Calculated properties

With r2SCAN, we obtain for BaGa2PbO6 [R-3] an effective mass of electrons of 0.40 m0.

Calculations on Fe3InSn2 [P6/mmm] with HSE06 (remark: not the ground state) yield a net spin moment of 1.35 Bohr magnetons per atom.

With HSE06, we obtain for AgAlSiTe4 [I-4] a calculated minimum direct band gap of 2.417 eV.

Calculations on Zr2WTiSi4 [Pm] with PBEsol yield a Debye temperature (elastic) of 490.4 K.

Calculations on ZrNb2Al2 [P4/mbm] with MACE-MPA-0 (machine-learned potential) yield a bulk modulus B_0 of 165 GPa.

With r2SCAN, we obtain for SrTa2S5O [Cm] a min. S–1NN distance of 2.419 Å and a d_max from S to its first coordination shell of 2.506 Å.

With r2SCAN, we obtain for CdZn2Te3 [Cmc2_1] an effective mass of electrons of 0.11 m0.

Measurements on Si (Fd-3m) find a smallest direct gap of 3.4 eV (300 K). With GW (G0W0 from r2SCAN), we obtain for hexagonal diamond Si a calculated minimum direct band gap of 1.785 eV.